{"compound": "Cu1 O3 Pt1", "space_group": "Cmmm", "method": "r²SCAN", "nearest neighbours (Cu–O) [Å]": 1.88, "nearest neighbours (Pt–O) [Å]": 2.00}
{"compound": "Al1 Fe8 Nb1 Ta2", "space_group": "P3m1", "method": "r²SCAN", "nearest neighbours (Fe–Fe) [Å]": 2.37, "nearest neighbours (Ta–Fe) [Å]": 2.77, "nearest neighbours (Fe–Al) [Å]": 2.78, "nearest neighbours (Nb–Fe) [Å]": 2.80}